Calculated properties

| Compound | Space group | Functional | avg. NN distance at the O site (3 neighbors) [Å] |
|---|---|---|---|
| monoclinic VCu$_{2}$SeO$_{3}$ | Cm | r2SCAN+D3(BJ) | 1.924 |
| monoclinic Hf$_{2}$Te$_{3}$OCl$_{4}$ | Cm | HSE06+D3 | 2.250 |